According to DFT-r2SCAN, tetragonal hafnium palladium telluride Hf₂Pd₉Te (P4/mmm) has a volume-normalized absorption cross section of a small nanosphere in water (400–700 nm) of 9.4 μm²/μm³ and a volume-normalized absorption cross section of a small nanosphere in water (700–1350 nm) of 3.9 μm²/μm³.
At the r2SCAN+rVV10 level, BiGaAl2S6 (C2/c) shows an effective mass of electrons in the layer plane of 0.55 m_e, a density of states effective mass for electrons of 1.1 m_e, a NC (300 K) of 2.8e+19 cm^-3, an energy separation between the two lowest conduction bands of 0.45 eV, an effective hole mass of 2.4 m_e and an in-plane hole effective mass of 2.7 m_e.